Simulation summary

Crystal	Case	Functional	Remark	Transition-state Bader charge of the reacting O atom [e]	Transition-state Bader charge of the reacting Ru atom [e]	Transition-state Bader charge of the reacting C atom [e]
a-SiO2 with an OH site density of 4.1 sites/nm²	reaction [C4H11O2Si]* + Ru(tmm)(CO)3 → [C4H11O2Si]Ru(tmm)(CO)2* + CO (Ru(tmm)(CO)3 = tricarbonyl(trimethylenemethane)ruthenium) at a full inhibitor layer of butyltrihydroxysilane (bound by Si(nBu)(OH)3 + H* → SiC4H11O2* + H2O; 2.8 per nm²), 1.45 nm² cell	r2SCAN+rVV10	an unconfirmed saddle; one patch of a glass that a learned potential made; the slab has a lower form	-1.48	0.88	1.14